{"formula": "low-density non-crystalline InGaZnO4 (mass density 5.53 g/cm³)", "case": "O atom (bonded to 1 In, 1 Ga and 1 Zn at 1.91 to 2.06 Å), defect-free, quenched sample 1", "xc": "LAK on r2SCAN geometries", "remark": "such values missed their lab check; a learned potential made the glass", "quadrupole coupling C_Q of ¹⁷O [MHz]": 3.04}